{"compound": "HoPdPb", "space_group": "P6̄2m", "method": "DFT (r2SCAN)", "remark": "4f moments left out", "net magnetic moment [μB per atom]": 0.00}
{"compound": "Na₃Y₂Rh₉O₁₈", "space_group": "C2/m", "method": "DFT (r2SCAN)", "computed band gap [eV]": 1.81}